DFT results

| Compound | Case | Functional | Remark | Result |
|---|---|---|---|---|
| Ru(0001)-supported Ti6 cluster | most favorable adsorption geometry found, cluster unreacted with the surface | RPBE | the same calculation in r2SCAN+rVV10 missed its lab check; a larger cell may hold a lower, longer shape | island binding energy per atom with respect to well-separated adatoms (> 0 if bound) -0.17 eV; detachment energy of one atom to an isolated adatom -0.38 eV; E_form per atom (vs. bulk metal) -0.63 eV; Eb = (E_slab + n E_atom − E_cluster/slab)/n 5.44 eV; fragmentation energy into adsorbed clusters of 4 and 2 atoms -0.56 eV; fragmentation energy into adsorbed clusters of 3 and 3 atoms -0.84 eV |
| hydroxylated (-111) surface of monoclinic HfO2 with 2.3 terminal OH/nm² and 2.3 bridging OH/nm² | band of the antisymmetric C-H stretch of CH3 bonded to N (the lower in wavenumber of 2 such; one mode per cell) at the reacting site after the step O-H* + SiMe2(NMe2)2 → O-SiMe2(NMe2)* + HNMe2, A_cell = 1.3 nm² | r2SCAN+rVV10 | the product may have lower forms | mean bond length ⟨r⟩ of the stretching bonds 1.096 Å; k∥ (Cartesian, interatomic, along the bond) 29.0 eV/Å² |
| bare germanium (001) wafer surface, 2×1 reconstructed | reaction C2H2(g) → C2H2* (addition to dangling bonds; one C atom bonds to each site) at the two atoms of one dimer (bare Ge and bare Ge), lateral cell area of 2.56 nm² | r2SCAN+rVV10 | not checked against measurements | reactant adsorption energy (negative if bound) -0.54 eV; reaction energy relative to the separated reactants -2.03 eV |
| isolated Cu adatom on a monolayer of Ru grown pseudomorphically on Cu(111) | - | transition-state theory on RPBE | not checked against measurements; the adatom is metastable, as it's lower once it enters or rearranges the surface; the adatom is partly embedded, or the surface buckles under it; the program warned about an electronic state; the added element's arrangement is assumed; the prefactor is assumed, and may be tenfold off; only a scale, as the barrier is under 3 kT | jump rate per path along the easiest diffusion direction at 250 °C 5.7e+11 s⁻¹; jump rate per path along the easiest diffusion direction at 400 °C 1.4e+12 s⁻¹ |
| silicon (100)-(2×1) with a single hydrogen on each dimer atom | etch step F2(g) → 2 F (together on a further Si), with the surface's Si-Si and Si-H parted (the first reaction of F2 near the Si-Si dimer bond of (*Si)2(*SiH)SiF), A = 1.18 nm² per surface cell | rev-vdW-DF2//r2SCAN+rVV10 | not checked against measurements | reactant adsorption energy before reaction (negative means binding) -0.12 eV |
| hydroxylated monoclinic ZrO2 (-111) surface with a bridging OH density of 4.5 nm⁻² | H2 adsorbed on a full inhibitor layer of bis(dimethylamino)dimethylsilane (bound by SiMe2(NMe2)2 + H* → SiC4H12N* + C2H7N; 2.3 per nm²), surface cell area 1.33 nm², p = 10 Pa | transition-state theory on HSE06-D3(BJ)//r2SCAN+rVV10 | r2SCAN+rVV10 missed its lab check on layers' densities and losses | log10 of the fractional coverage of physisorbed or chemisorbed intact molecules in equilibrium with the gas at 250 °C, not counting reactions -8.9 |
| CH3CH2CH2CH adsorbed on the W (110) facet | - | RPBE//rev-vdW-DF2 | the same calculation in rev-vdW-DF2 missed its lab check | energy of formation from CH4(g) and H2(g) 3.07 eV |
| aqueous Si-O scission with HF as the etching species (Si(OSiH3)2(OCH3)-OSiH3 cluster for SiO2) | 3 extra explicit H2O, [etchant] = 1 M, associative pathway | LC-ωPBE-D3(BJ)/SMD//B3LYP-D4 | this method missed its lab check | activation free energy at 25 °C (largest rise from the reactants or any earlier minimum) 69.9 kJ/mol; log10(k_Eyring/s⁻¹) per bond at 25 °C with 1 mol/L etchant 0.5 |
| gas-phase reaction Zn(C2H5)(hfac) → Zn(C2H5) + hfac | hfac: hexafluoroacetylacetonate | optB88-vdW//PBE0-D3(BJ) | not checked against measurements | enthalpy of reaction at 298 K 402.0 kJ/mol |
| H⁻ formation from gaseous NiPr by electron-induced ion-pair dissociation, leaving a rearranged (CH3)2CN⁺ fragment | parent molecule: isopropylnitrene | CCSD(T)//ωB97X-D3(BJ) | not checked against measurements | thermochemical threshold at 0 K 6.67 eV |
| amorphous-phase Ga2O3 | O atom (bonded to 3 Ga at 1.83 to 1.89 Å), undefected host, quenched structure no. 2 | LAK on r2SCAN geometries | such values missed their lab check; a learned potential made the glass | oxygen-17 quadrupolar coupling C_Q 5.49 MHz |
| amorphous InGaZnO4 (cooled at 3 K/ps) | Ga atom (bonded to 4 O at 1.80 to 1.87 Å), defect-free, quenched sample 5 | r²SCAN | such values missed their lab check; a learned potential made the glass | NQCC C_Q for Ga-71 17.5 MHz; asymmetry parameter of the nuclear quadrupole interaction 0.56 |